Calculated properties

We ran PBEsol on the (001) surface of Ti6ReN4 in I4/mmm and found that its surface energy is 1.45 J/m².
We ran r2SCAN+U on Ba₂Sr₂HgMn₂O₉(101̄0) surface in P321 and found that its surface energy is 0.95 J/m².
When Na₂BiSbS₄(101̄) surface in P2₁/m is calculated with r²SCAN, the surface energy is 0.28 J/m².
When Y₅Si₃N₉(111) surface in Cmce is calculated with r²SCAN (remark: perhaps lowered by a distortion), the surface energy is 1.98 J/m².
When BaSrY₂Al₂Ti₂O₁₂(010) surface in Cm is calculated with r²SCAN, the surface energy is 1.99 J/m².
When AlCl₃(010) surface in Fddd is calculated with r²SCAN, the surface energy is 0.14 J/m².
We ran r²SCAN on Ti₃SnO₈(101) surface in Pm and found that its surface energy is 0.80 J/m².
When Bi₅O₅ICl₄(001) surface in P4/ncc is calculated with r2SCAN+rVV10, the surface energy is 0.11 J/m².
When the (130) surface of GeSi4C5 in I-4 is calculated with r²SCAN, the surface energy is 3.37 J/m².
When the (116) surface of ZrCuAl4 in I4/mmm is calculated with r²SCAN, the surface energy is 1.18 J/m².
We ran r2SCAN+rVV10 on CoGeTe(010) surface in Pbca (non-spin-polarized) and found that its surface energy is 1.11 J/m².
We ran r2SCAN+rVV10 on Cs₂Te₃(111) surface in Cmc2₁ and found that its surface energy is 0.24 J/m².